Simulation summary

According to r²SCAN, calcium cyanamide in Pnma has a VB1–VB2 splitting of 0.00 eV. According to r²SCAN, TiNb5Sb2 in P-4m2 has an ε″ (interband, 3 eV) of 21 and an ε″ (interband, 5 eV) of 9.0. At the r²SCAN level, BaMg3Au in Pm-3m shows a Re(ε) at 633 nm of -0.44 and a dielectric loss factor ε″ at 633 nm wavelength of 19. At the r²SCAN level, Ba2YPaO6 in C2/m shows a ratio of bulk to shear moduli (K/G) of 2.28, a longitudinal acoustic velocity of 5.37 km s⁻¹, a shear wave velocity of 2.82 km s⁻¹, a Debye sound velocity v_D of 3.16 km s⁻¹, a θ_D of 368 K and an amorphous limit of the lattice thermal conductivity of 0.94 W m⁻¹ K⁻¹.